LaAgHgGa₂ [F222, orthorhombic] by PBEsol+D3(BJ) -> density of states within about 0.4 eV of the Fermi level 0.411 states/eV per atom
ordered Nb₀.₅Ta₀.₅Ru₂ [Amm2, orthorhombic] by LDA -> density of states within about 0.4 eV of the Fermi level 0.847 states/eV per atom
RhNiZn₂ [I4/mmm, tetragonal] by optB88-vdW -> density of states within about 0.4 eV of the Fermi level 0.420 states/eV per atom
TaW2N3 [P31m] by rev-vdW-DF2 -> density of states within about 0.4 eV of the Fermi level 0.551 states/eV per atom